Compound & Symmetry & System & Theory & Result \\
\hline
Mg2TiAlB8 & P6/mmm & spin-orbit: if heavy & r2SCAN & minimum over directions of the phonon-limited resistivity ρ at room temperature (r2SCAN, with SOC correction if any) 6.23 uOhm cm; r2SCAN electrical resistivity anisotropy ratio (max/min, including any SOC correction) 3.20; phonon contribution to the resistivity at 77 K from Ziman's formula with the r2SCAN functional and any spin-orbit coupling (SOC) correction 0.17 uOhm cm; d ln ρe-ph/dT at room temperature (r2SCAN, SOC-corrected where applicable) 0.611 % per K; Drude relaxation time at room temperature (r2SCAN, with any spin-orbit correction) 25.9 fs; bare plasma frequency from the r2SCAN functional, after any correction for spin-orbit effects 4.84 eV \\
johachidolite (CaAlB3O7) & - & - & r2SCAN & net magnetic moment μ 0.00 μB/atom \\
BaReOs3Si4 & Cm & - & Meep, on r2SCAN & contrast of the reticle's dense line/space pattern 96.7 %; mask-induced best-focus difference between two pitches 6.0 nm \\
MgHgCd2S4 & I-42m & - & Boltzmann equation in r2SCAN+rVV10 & ratio of coherence conductivity κc to total lattice thermal conductivity κL at room temperature (BTE with the r2SCAN functional) 5.27 %; ratio of κL in the most conductive direction to that in the least conductive at room temperature (Boltzmann transport, r²SCAN) 1.28; lattice thermal conductivity along the least conductive direction at room temperature (BTE, r2SCAN) 1.64 W/m-K; average relative linewidth ⟨Γ/ω⟩ at room temperature from the r2SCAN phonon Boltzmann equation 1.91 %; Tr(κL)/3 at room temperature from DFT (r2SCAN) and the Boltzmann transport equation 1.95 W/m-K \\